Calculated properties

SnY₅Se₄ in I4/m, #87 was studied in r²SCAN+rVV10, where its net moment equals 0.00 μB/atom.